DFT results

r2SCAN+rVV10 run on NH2 adsorbed on bare Si(111), with adatoms and rest atoms (2×2), molecularly adsorbed at 0.65 per nm² (remark: the gap nearly closes, so it's sensitive to the cell and method) finished: shortest bond from adsorbate N to surface Si = 1.73 Å, largest N-H bond length change upon adsorption = -0.015 Å
rev-vdW-DF2 run on Ti(N(CH3)2)3Cp adsorbed on Si-terminated C54-TiSi2(111) precovered with 8.8 Si per nm², surface cell area 1.82 nm² (remark: the search may have missed a lower arrangement of the layer) finished: shortest N–Si bond length between adsorbate and surface = 1.94 Å, longest Ti–N bond in the adsorbed species = 2.26 Å, longest C–N bond in the adsorbed species = 1.50 Å, longest Ti–C bond in the adsorbed species = 2.41 Å, d_max(C-C) within the adsorbate = 1.42 Å